First-principles data

According to optB88-vdW//rev-vdW-DF2, HMe-amd adsorbed on Ni/Si-terminated NiSi(010) (axes b < a < c) (HMe-amd: N,N'-dimethylacetamidine) (remark: the same calculation in rev-vdW-DF2 missed its lab check on binding energies) has a harmonic Gibbs free energy of adsorption at 10 Pa and 200 °C of -0.77 eV, a harmonic Gibbs free energy of adsorption at 10 Pa and 300 °C of -0.45 eV and a harmonic Gibbs free energy of adsorption at 10 Pa and 400 °C of -0.13 eV. According to rev-vdW-DF2, the band of the symmetric C-H stretch of CH3 bonded to N (2 modes per cell) at the reacting site after the step SiMe3(NMe2) → SiMe3* + NMe2* on bare (010) facet of β-phase Ga2O3 (1.4 nm² per periodic cell) (remark: not checked against measurements; the product may have lower forms) has an out-of-plane IR intensity per cell of 45 km/mol. At the r2SCAN with semicore states level, a Ga atom (bonded to 4 O at 1.84 to 1.88 Å) in a-In–Ga–Zn–O with cation ratio In:Ga:Zn = 1:4:1 (pristine, quenched model 8) (remark: such values missed their lab check; a learned potential made the glass) shows a ⁷¹Ga quadrupole coupling C_Q (eQV_zz/h) of 21.1 MHz. According to PBEsol on HSE06 geometries, Be on Al's site next to Zr on Al's site in wurtzite AlN (P63mc) (charge +1, spin 1/2, about C1 symmetry, nucleus: Zr with 5 N at 2.02 to 2.90 Å, part of the defect, 3.79 Å from the atom with the most spin) has a Voronoi spin population of the atom of 0.000 electrons. According to G0W0@ωB97X-D3(BJ)//ωB97X-D3(BJ), gaseous Co(acac)(C2H4) (name: (acetylacetonato)(ethylene)cobalt) (remark: not checked against measurements) has an ionisation energy of occupied level 7, counted from the highest, degenerate levels grouped of 9.2 eV, an ionisation energy of occupied level 8, counted from the highest, degenerate levels grouped of 9.4 eV, an ionisation energy of occupied level 9, counted from the highest, degenerate levels grouped of 9.8 eV, an ionisation energy of occupied level 10, counted from the highest, degenerate levels grouped of 10.0 eV, an ionisation energy of occupied level 11, counted from the highest, degenerate levels grouped of 10.2 eV and an ionisation energy of occupied level 12, counted from the highest, degenerate levels grouped of 10.3 eV. At the r2SCAN on r2SCAN+rVV10 geometries level, a C atom (in C4H10AlO; bonded to 3 H and C; one of 2 alike) of the adsorbed product of the step AlMe2(OiPr) → AlMe(OiPr)* + Me* on bare TiN(100) (coverage 0.86 per nm²) (remark: the program warned about the relaxation's electronic state; the product may have lower forms) shows a Bader effective charge of carbon in the ground state of 0.08 e and a range of initial-state C 1s core-level shifts among like atoms (max − min) of 0.06 eV. At the r²SCAN level, a Zn atom (bonded to 4 O; 3.02 Å from the defect) at an O vacancy holding one H (charge -1; as H on metal; the missing O was bonded to 2 Ga and 1 Zn; nearest metals Ga at 1.4 Å, Ga at 2.0 Å, Zn at 2.0 Å, Ga at 3.3 Å and Ga at 3.5 Å) in amorphous gallium-zinc oxide (1:1 Ga:Zn) (remark: not checked against measurements; a learned potential made the glass; metals trap two of the electrons; includes a lasting rearrangement of the glass; without the cell's charged background, about 0.2 eV higher per unit of positive charge; with the core hole its sign may differ) shows an initial-state Zn 1s binding energy relative to the average for zinc in the defect-free film of -0.03 eV and an initial-state Zn 1s core-level shift (CLS) from the same atom's binding energy in the pristine structure of 0.06 eV. According to HSE06 ΔSCF on r2SCAN+rVV10 geometries, a Cl atom (bonded to Zr, and to Ti of the surface; one of 3 alike) of intact adsorbed ZrCl4 on hydroxylated anatase TiO2(001) slab with 4.7 terminally bound OH per nm² of surface (adsorbed at a surface density of 0.78 × 10¹⁴ per cm²) (remark: its lab check passed, but had no case like this; the real surface's full reconstruction is left out) has an EB(Cl 2p3/2) (adsorbate-free surface E_vac = 0, calibrated to one experimental line) of 204.15 eV. At the HSE level, diffusion of interstitial vanadium in zircon-type hafnium orthosilicate (path: the lowest for long-range travel along one line, charge +2) (remark: the supercell may bias an open shell's anisotropy; not checked against measurements) shows a slope of migration energy vs. tensile biaxial strain in the (001) plane of -129 meV/%, a lowest (signed) strain coefficient of the migration energy among orientations, under uniaxial tension along [100] of -66 meV/% and a maximum strain derivative of the migration barrier over orientations, uniaxial stress along [100] (tensile strain positive) of -57 meV/%. According to PBEsol on r2SCAN geometries, Nb on W's site in WSi2 (I4/mmm) (remark: not checked against measurements; may not be converged with the cell's size) has a solution energy of Nb relative to bulk Nb and bulk W of -0.50 eV. At the HSE06 ΔSCF on r2SCAN+rVV10 geometries level, a C atom (in C6H18N3O3Zr; bonded to 2 H, N and O) of the adsorbed product of the step O-Zr(NMe2)3* + O3 → O-Zr(NMe2)2(NMeCH2-OOOH)* (earlier: Zr(NMe2)4 binds at O-H and loses NMe2 as HNMe2) on OH-terminated m-ZrO2(-111) (4.5 bridging OH nm⁻²) (adsorbed at a surface density of 0.75 × 10¹⁴ per cm²) (remark: not checked against measurements; the product may have lower forms) shows a core-electron binding-energy shift, C 1s, relative to C bonded to 3 H and N in Zr(NMe2)4 gas, averaged over 8 such sites of 0.99 eV. According to r2SCAN ΔSCF on r2SCAN+rVV10 geometries, an N atom (bonded to 3 C, and to Co of the surface) of intact adsorbed NEt3 on pristine Co(0001) (adsorbed at a surface density of 1.19 × 10¹⁴ per cm²) (remark: its lab check passed, but had no case like this; the hole is probably overscreened in this small cell) has a N 1s binding energy (referenced to the Fermi level, calibrated to one measured line) of 399.61 eV. At the rev-vdW-DF2 level, an isolated Au adatom on the bare RuO2(110) surface shows a nearest-neighbor O distance at the lowest-energy site of 2.26 Å, a height h at the preferred adsorption site, above the top atom of the clean surface of 1.21 Å, a Bader charge q in the most favorable site of 0.09 e and an absolute Hirshfeld spin moment of the adatom at its most stable site of 0.02 μ_B. According to r²SCAN, the O_i-V_Al complex in Al3Ni (Pnma, orthorhombic) (aluminum vacancy on the 8d site) (remark: only metastable, as the same atoms are lower as a pair; another form has nearly the same energy) has an Ω_rel (supercell size: 192 sites) of 1.8 Å^3, a distance from the point-defect atom to the closest aluminum atom of 1.80 Å, an O defect to vacant-site-center distance of 1.57 Å and a Bader net charge of the oxygen atom forming the defect of -1.77 e. According to r2SCAN+rVV10, the band of the twist of CH2 bonded to C and three Ru (one mode per cell) at the reacting site after the step ZnEt2 → ZnEt* + Et* on bare Ru(0001) surface (1.0 nm² per periodic cell) (remark: the product may have lower forms) has a contrib. of named motion to band of 76 %. At the r2SCAN with HSE06 band edges level, the point defect Pb_Mg in rutile magnesium fluoride (P4_2/mnm, tetragonal) (at the chemical-potential limit giving the lowest formation energy, Δμ(Pb) = 0 eV, Δμ(Mg) = -3.82 eV (elemental references)) (remark: an unsure finite-size correction; not checked against measurements) shows a formation energy in the +2 charge state with the Fermi level at the valence band maximum of -3.23 eV. According to HISS, interstitial O near the interfaces of the HfO2/SiO2 stack on Si(001) (0.1 Å into the amorphous SiO2 from interface 2, the first interface of SiO2 with HfO2, bonded to 1 Hf + 1 O + 1 Si at charge 0, bonded to 1 Hf + 1 Si at charge -2, Fermi level at the VBM of Si, against O2 molecules) (remark: one site in one model; not checked against measurements) has a formation energy (q = 0) of 1.01 eV. At the LAK on r2SCAN geometries level, a Zn atom (bonded to 4 O; 3.98 Å from the defect) at an O vacancy (charge +2; the missing O was bonded to 1 Ga and 2 Zn; nearest metals Zn at 1.8 Å, Ga at 1.9 Å, Zn at 2.2 Å, Ga at 3.1 Å and Zn at 3.4 Å) in amorphous gallium-zinc oxide (1:2 Ga:Zn) (remark: such values missed their lab check; a learned potential made the glass; includes a lasting rearrangement of the glass) shows a ⁶⁷Zn quadrupole coupling constant (C_Q) of -13.5 MHz. According to PBEsol on HSE06 geometries, the point defect Cu_Ga in zinc-blende gallium(III) phosphide (q = -1, S = 1/2, approximately C1 symmetry) has a net spin magnetization summed over all Cu sites of 0.20 electrons, a net spin magnetization summed over all Ga sites of 0.12 electrons and a net spin magnetization summed over all P sites of 0.68 electrons. At the optB88-vdW//rev-vdW-DF2 level, the reaction SiH3CH3* → CH3* + SiH3* on Si-terminated IrSi(011) (axes b < a < c) precovered with 7.6 Si per nm² (1.57 nm² cell) (remark: the same calculation in rev-vdW-DF2 missed its lab check on clean surfaces' barriers; the surface itself rearranges) shows an Ea from the adsorbed reactant of 1.60 eV, an Ea,rev (from separately adsorbed products) of 2.45 eV and an energy of the activated complex relative to the reactant in the gas phase of 1.15 eV. At the LDA level, a 6L WS2 stack with AbA BcB CaC BcB AbA BcB stacking (sites labeled bottom to top, uppercase for anions and lowercase for cations) (remark: not checked against measurements) shows a separation of the closest atomic planes of layers 1 and 2 (numbered bottom to top) of 2.934 Å, a separation of the closest atomic planes of layers 2 and 3 (numbered bottom to top) of 2.941 Å, a separation of the closest atomic planes of layers 3 and 4 (numbered bottom to top) of 2.942 Å, a separation of the closest atomic planes of layers 4 and 5 (numbered bottom to top) of 2.943 Å and a separation of the closest atomic planes of layers 5 and 6 (numbered bottom to top) of 2.936 Å. According to r²SCAN, niobium mononitride (Fm-3m, cubic) (stretched along [111] with all other stress components relaxed to a constant 2 GPa hydrostatic tension, stress and strain in excess of their hydrostatic values) (remark: in r2SCAN the structure is unstable, or nearly so, even before it's strained) has a transverse strain ε_[1-10] under an applied tensile strain of 45% of -8.5 %, a transverse strain ε_[1-10] under an applied tensile strain of 47.5% of -8.6 %, a transverse strain ε_[1-10] under an applied tensile strain of 50% of -8.8 %, a transverse strain ε_[1-10] under an applied tensile strain of 52.5% of -8.9 %, a transverse strain ε_[1-10] under an applied tensile strain of 55% of -9.0 % and a transverse strain ε_[1-10] under an applied tensile strain of 57.5% of -9.0 %. At the HSE level, the point defect Mn_i in zinc-blende Si0.5Ge0.5 (an ordered alloy, charge +1, spin 2, about C3v symmetry, nucleus: Si with 1 Mn at 2.40 Å and 4 Ge at 2.40 to 2.47 Å, 2.4 Å from the atom with the most spin) (remark: the isotropic part lacks core polarization) shows a ²⁹Si Fermi contact term of 17.7 MHz and an axial component b of the ²⁹Si hyperfine tensor (A∥ = a + 2b) of 1.35 MHz. At the r²SCAN level, the interstitial O-O pair in tungsten (Im-3m, cubic) (supercell size: 108 sites) shows an O–O separation in the most stable configuration found of 2.26 Å. According to LDA, polar orthorhombic (Pca21) ZrO2 with C on 1.56% of the anion sites and compensating vacancies on 1.56% of the O sites (stress-free, Zr32CO62 cell, uniform polarization reversal with the polar and spacer layers swapping roles) (remark: the same calculation in r2SCAN+rVV10 missed its lab check; real films switch at far lower fields) has a forward-switching intrinsic Ec, from the steepest gradient of the energy–polarization path of 9.3 MV/cm and an Ec,int from the path's maximum slope, backward direction of 6.3 MV/cm. According to HISS + transition-state theory with r2SCAN prefactors, interstitial H in amorphous In-Ga-Zn oxide (In:Ga:Zn = 10:1:1) (remark: a learned potential made the glass; the activation energy is too high, to judge by measurements) has a standard deviation over samples of Ea for defect diffusion, charge state +1, T from 100 to 400 °C of 0.15 eV. At the binary-encounter-Bethe (BEB) theory on G0W0 levels//ωB97X-D3(BJ) level, gaseous Co(CO)2(NO)(NCMe) (name: (acetonitrile)dicarbonyl(nitrosyl)cobalt) (remark: not checked against measurements; spin-contaminated) shows a total electron impact ionisation cross-section at 50 eV of 18.0 Å², a total electron impact ionisation cross-section at 70 eV of 19.9 Å², a total electron impact ionisation cross-section at 100 eV of 20.4 Å², a total electron impact ionisation cross-section at 200 eV of 17.7 Å², a total electron impact ionisation cross-section at 500 eV of 11.3 Å² and a total electron impact ionisation cross-section at 1000 eV of 7.11 Å². According to HSE06 + one-dimensional multiphonon theory, the point defect Ag_Zn in zinc-blende ZnSe (F-43m, cubic) (net magnetization 1 μB (q = 0), 0 μB (q = -1)) (remark: from an extrapolated curve; such values missed their lab check badly, and real capture can be far faster) has a direct MPE hole capture cross section at room temperature (initial charge -1) of 1.7e-14 cm², a direct MPE hole capture cross section at 150 K (initial charge -1) of 5.7e-15 cm², a direct MPE hole capture cross section at 450 K (initial charge -1) of 2.9e-14 cm², a hole capture coefficient Cp at room temperature by direct multiphonon capture, initial charge state -1 of 2e-07 cm³/s and an activation energy of the hole capture cross section near 300 K for charge state -1 of 0.04 eV. At the r²SCAN level, the Ru_Mo + N_i defect complex in molybdenum (Im-3m, cubic) (supercell of 108 sites, d_pair = 1.93 Å, no host neighbors in common, CN(N–Mo) = 5) shows a nearest N–Mo separation of 1.98 Å. According to r²SCAN, a Si dangling bond (backed by three Si, a centre of the Pb family) with added F near the interface of model 2 of the SiO2/Si(001) interface (1.3 Å from interface 2 on the Si side) (remark: one site in one model; the site was built around H, so may be tight; a lower structure may be missing; not checked against measurements) has an energy of passivation with F2 molecules as the source or sink of atoms (EF midway between the Si VBM and CBM, negative if exothermic) of -4.69 eV and a passivation energy with HF, releasing 1/2 H2 (negative if exothermic, Fermi level at Si midgap) of -1.88 eV. At the rev-vdW-DF2 level, NH3 overlayer on Rh(100) (slab cell with a surface area of 1.16 nm²) (remark: at best metastable in rev-vdW-DF2; a forced packing, past saturation) shows an average binding energy per adsorbate at 8.6 per nm², with negative meaning bound of -0.46 eV. According to optB88-vdW//rev-vdW-DF2, the reaction Ni(CH2CHCH2)2* → Ni(CH2CHCH2)(CH2CCH2)* + H* on Ni-terminated δ-Ni2Si(100) (axes b < a < c) precovered with 4.8 I per nm² (1.05 nm² cell) (remark: the same calculation in rev-vdW-DF2 missed its lab check on clean surfaces' barriers; close to its periodic image, so may depend on the cell's size; the barrier may be too high, as the path starts above the reactants' lowest state; the layer rearranges into a higher form than its reference, and a lower one may exist) has an Ea from the adsorbed reactant of 1.78 eV.